DFT results

| formula | space group | case | theory | energy relative to the unstrained cell [meV/atom] | uniaxial stress, positive in tension [GPa] |
|---|---|---|---|---|---|
| GaBP2 | P-4m2 | uniaxial strain ε = -1% along [001] | r2SCAN meta-GGA | 1.017 | -2.015 |
| LT-ZrMo2O8 | - | uniaxial strain ε = -2% along [001] | r2SCAN+SOC | 2.131 | -1.865 |